Within DFT (r2SCAN), Pd7ScSb2 (I4/mmm, tetragonal) is found to have an energy of formation of -0.60 eV/atom. Within DFT (r2SCAN), ZnIrRhFe (F-43m, cubic) is found to have an electrons per atom (filled shells, Fe 3d) of 6.4, a band centre from the Fermi level (filled shells, Fe 3d) of -3.54 eV, an electrons per atom (filled shells, Rh 4d) of 8.5, a band centre from the Fermi level (filled shells, Rh 4d) of -2.48 eV, an electrons per atom (filled shells, Ir 5d) of 8.3 and a band centre from the Fermi level (filled shells, Ir 5d) of -2.63 eV.